Simulation summary

At the LAK on r2SCAN geometries level, an O atom (bonded to 2 In and 1 Zn; 2.95 Å from the defect) at interstitial H (charge +1; as a hydroxyl; nearest metals Ga at 2.4 Å, Zn at 2.6 Å, Ga at 3.2 Å, In at 3.2 Å and Ga at 3.4 Å) in InGaZnO4 (amorphous, low density, 4.75 g/cm³) (remark: such values missed their lab check; a learned potential made the glass; includes a lasting rearrangement of the glass) shows a quadrupole coupling C_Q of ¹⁷O of 3.99 MHz. At the r2SCAN+rVV10 level, a surface C atom (bonded to 3 H, and to C of the adsorbate; 0.5 Å above the adsorbate-free surface's top heavy atom) beside reacted CO (turned into C2H3O (with CH3 from the slab, on Si)) on CH3-capped (101) facet of SiO2 in the α-cristobalite phase with 4.9 Si–CH3 bonds per nm² (coverage 0.61 per nm²) (remark: other products may be lower) shows a shortest bond length C-H of 1.09 Å, a longest bond length C-H of 1.10 Å and a bond length C-C (to the adsorbate) of 1.51 Å.